Calculated properties

| compound | case | functional | remark | Hf 4f BE shift vs. pristine crystal [eV] | initial-state contribution to the Hf 4f core-level shift relative to the perfect crystal [eV] | ΔE_B(Hf 4f) due to final-state effects (vs. the pristine host) [eV] |
|---|---|---|---|---|---|---|
| zircon-type hafnium orthosilicate | yttrium–vacancy defect pair (Y_Hf–V_O), charge +1, atom: Hf with 7 O at 2.05 to 2.38 Å, 2.4 Å from the defect | r2SCAN ΔSCF | such values missed their lab check, which had only other elements; the frozen core may make Hf's shifts 10 to 20% too large | 0.52 | 0.48 | 0.04 |